ωB97X-D3(BJ) predicts that gaseous BMe2(SiMe3)⁺ (doublet, cation of: dimethyl(trimethylsilyl)borane) has a distance between the central B atom and a coordinating C atom of 1.532 angstrom, a B–Si distance of 2.346 angstrom, a ∠C–B–C of 141 degrees, a smallest C–B–Si valence angle of 109 degrees and a widest angle at boron between B–C and B–Si bonds of 110 degrees.
ωB97X-D3(BJ) predicts that the post-reaction complex for the gas-phase ligand metathesis BH2CH3 + SiH4 → BH3 + SiH3CH3 (spin multiplicity 1) has a length of the B–C bond that is cleaved in the reaction of 3.17 angstrom, a Mayer bond order (MBO) of the B–C bond cleaved during the reaction of 0.00, a length of the Si–H bond that is cleaved in the reaction of 1.98 angstrom, a Mayer bond order (MBO) of the Si–H bond cleaved during the reaction of 0.24, a B–H separation for the bond created by the reaction of 1.22 angstrom and a boron-hydrogen bond order from Mayer analysis for the bond that the reaction forms of 0.70.
ωB97X-D3(BJ) gives the transition state of the gas-phase protolysis B(CH3)(OH)2 + H2O → B(OH)3 + CH4 (singlet path) a breaking boron–carbon bond distance of 1.83 angstrom, a Mayer bond order for the B-C bond being cleaved of 0.72, a breaking hydrogen–oxygen bond distance of 1.21 angstrom, a Mayer bond order for the H-O bond being cleaved of 0.47, a bond-forming B···O distance of 1.61 angstrom and a B–O Mayer bond order (forming bond) of 0.73.